Compound & Symmetry & Theory & Remark & Result \\
\hline
CuAgF2 & Pmma & GGA-PBEsol & without LO-TO splitting & maximum zone-center phonon frequency (no LO-TO splitting) 365 1/cm \\
CsKInBi & R3m, #160 & PET-OMAD-S (machine-learned potential) & - & lowest zone-center optical phonon frequency (negative if imaginary) 47.96 1/cm \\